We ran PBEsol on a neutral Ge vacancy (next to 2 Ge, 5 Pt and 1 W) in WPt2Ge3 (Pmc21) (24-atom cell) and found that its density of states within about 0.4 eV of the Fermi level is 0.355 states/eV per atom. We ran LDA on the (100) face of Sb2 Sc2 Y1 Zr1 (I4mm, no. 107) (8.3 Å film) and found that its work function is 3.7 eV. We ran r²SCAN on the (010) face of Li2 O3 Pb1 (C2/c, no. 15) (13.9 Å film) and found that its ionization energy is 5.6 eV. When Li3 P1 Se2 Te2 (Pc, no. 7) is calculated with PBEsol, the electron effective mass is 0.60 electron masses. When neutral silicon on the copper site (Si(Cu)) (site 4 of 4) in Cu6 In1 Si1 (Pmm2, no. 25) (32-atom cell, from the pure elements) is calculated with GAM (remark: doubtful: it includes the strain energy of another functional's geometry), the formation energy is 0.3 eV. When an aluminum-for-silicon substitution (Al(Si)) (6-fold site) in Au3 Si2 Sr1 (P-1, no. 2) (1 in 8) is calculated with PBEsol, the density of states within about 0.4 eV of the Fermi level is 0.366 states/eV per atom. When S substituting for O (next to 2 Al and 2 Mg) in MgAl2O4 (Cmcm) (1 in 40) is calculated with r2SCAN+D3(BJ), the computed widest gap near the Fermi level is 4.836 eV and the computed gap between filled and empty levels is 4.836 eV. We ran vdW-DF3-opt1 on ordered Sn0.375Si0.125Ge0.5 (Amm2, no. 38) and found that its density of states within about 0.4 eV of the Fermi level is 0.117 states/eV per atom. When the (100) surface of PdAuSn6Sb2 (C2) (11.6 Å film) is calculated with PBEsol, the density of states within about 0.2 eV of the Fermi level is 0.420 states/eV per atom. When the (001) surface of CuPSe (Pnma) (10.7 Å film) is calculated with PBEsol, the density of states within about 0.2 eV of the Fermi level is 0.475 states/eV per atom. We ran r²SCAN on a sodium-for-lithium substitution (Na(Li)) in In1 Li1 O8 W2 (C2/c, no. 15) (1 in 4) and found that its substitution energy is 0.4 eV. We ran PET-MAD-S 1.6 (machine-learned potential) on Ge substituting for As (site 2 of 5) in In2Ga2BAs5 (Cm) (1 in 15) and found that its substitution energy is 1.0 eV. We ran r²SCAN on Hf3 P1 Te3 (P2_1/m, no. 11) and found that its lattice constant a is 8.025 Å, its lattice constant b is 3.910 Å and its lattice constant c is 11.14 Å. We ran PBEsol on Al1 Y8 (I4/mmm, no. 139) and found that its lattice constant a is 10.43 Å, its lattice constant c is 4.772 Å, its density is 4.719 g/cm³, its mean distance to the nearest neighbour is 3.362 Å and its shortest distance between two atoms is 3.308 Å. When the (001) face of Mo1 V3 (Cmcm, no. 63) (6.4 Å film) is calculated with r²SCAN, the work function is 4.8 eV. We ran HSE12s on neutral indium on the titanium site (In(Ti)) in In3 Rh2 Ti3 (P-62m, no. 189) (24-atom cell) and found that its density of states within about 0.4 eV of the Fermi level is 0.389 states/eV per atom. When Ag1 Cu7 La2 Si4 (Cm, no. 8) is calculated with PBEsol, the volume is 16 Å³ per atom. We ran LDA on a neutral barium monovacancy (V(Ba)) in Ba3 N1 Sn1 (P6_3/mmc, no. 194) (30-atom cell) and found that its density of states within about 0.4 eV of the Fermi level is 0.933 states/eV per atom. We ran HSE06 on a neutral carbon self-interstitial (C(i)) in C2 In1 Si1 Zr4 (P-6m2, no. 187) (32-atom cell, from the pure elements) (remark: doubtful: it includes the strain energy of another functional's geometry) and found that its formation energy is 0.7 eV. When Gd1 In1 (R-3m, no. 166) is calculated with HSE03, the computed band gap is 0.0 eV. When a sulfur-for-tellurium substitution (S(Te)) (site 2 of 4) in Pb5 Sn1 Te6 (P2/m, no. 10) (1 in 12) is calculated with r2SCAN+rVV10 (remark: doubtful: it includes the strain energy of another functional's geometry), the substitution energy is -0.2 eV. We ran r²SCAN on Si substituting for C (site 2 of 2) in BaCaC2O6 (P21/m) (1 in 8) (remark: doubtful: the cell isn't fully relaxed) and found that its computed widest gap near the Fermi level is 5.097 eV and its computed gap between filled and empty levels is 5.097 eV. We ran r²SCAN on a neutral oxygen monovacancy (V(O)) (next to 1 Bi and 3 Pb) in Bi1 F1 O2 Pb1 (P2_1/m, no. 11) (30-atom cell, from the pure elements) and found that its formation energy is 3.8 eV. We ran r²SCAN on RuRhNiAl3 (P4mm) and found that its formation energy is -0.9 eV per atom. We ran HSE06 on a neutral oxygen self-interstitial (O(i)) in Ge1 Mg2 O4 (Pbam, no. 55) (28-atom cell) and found that its computed widest gap near the Fermi level is 5.037 eV and its computed gap between filled and empty levels is 5.037 eV. Experiment gives Ge1 Mg2 O4 (spinel, Fd-3m) an optical gap of 5.1 eV (film, spectroscopic ellipsometry). When neutral copper at an interstitial site (Cu(i)) in As2 S4 Sr1 (P1, no. 1) (35-atom cell, from the pure elements) is calculated with vdW-DF-C09 (remark: doubtful: it includes the strain energy of another functional's geometry), the formation energy is 0.3 eV. When the (010) face of ordered Cd0.25Zn0.75S (Cm, no. 8) (7.7 Å film) is calculated with LDA (remark: doubtful: it includes the strain energy of another functional's geometry), the surface energy is 0.5 J/m². When a tungsten-for-molybdenum substitution (W(Mo)) (next to 3 S and 3 Se) in Mo1 S3 Se1 Ta1 (P1, no. 1) (1 in 4) is calculated with vdW-DF3-opt1, the density of states within about 0.4 eV of the Fermi level is 0.519 states/eV per atom. When Fe5 O8 (C2/m, no. 12) is calculated with HSE06 (remark: doubtful), the computed band gap is 1.3 eV. When a neutral niobium monovacancy (V(Nb)) in Al1 Mg4 Nb1 O8 (F-43m, no. 216) (56-atom cell) is calculated with RS-DDH, the computed gap between filled and empty levels is 0.000 eV, the net spin moment of the cell is 5 μB and the largest spin moment on one atom is 0.839 μB. When a lithium-for-silver substitution (Li(Ag)) (next to 9 Ag and 1 Sc) in Ag5 Sc1 (P4/mmm, no. 123) (1 in 20) is calculated with r²SCAN, the substitution energy is -0.3 eV. We ran r²SCAN on C4 Cr1 V5 (Cm, no. 8) and found that its density is 6.139 g/cm³, its mean distance to the nearest neighbour is 1.993 Å, its lattice constant a is 9.330 Å, its lattice constant b is 2.908 Å, its lattice constant c is 7.076 Å and its β of the conventional cell is 90.94 °.